First-principles data

When ring adsorbate cyclo[CH₂CH₂CH₂CHCH₂CH₂CHCH] on θ-CuAl₂(101) (Al/Cu-terminated) is calculated with rev-vdW-DF2, the minimum adsorbate–surface C–Al distance is 2.03 Å and the longest C–C bond in the adsorbed species is 1.55 Å.
We ran rev-vdW-DF2 on CHOH adsorbed on Al-terminated Ni2Al3(10-11) and found that its minimum adsorbate–surface C–Al distance is 2.02 Å, its minimum adsorbate–surface O–Al distance is 2.01 Å, its C–H bond length in the adsorbate is 1.10 Å, its C–O bond length in the adsorbate is 1.54 Å and its O–H bond length in the adsorbate is 0.98 Å.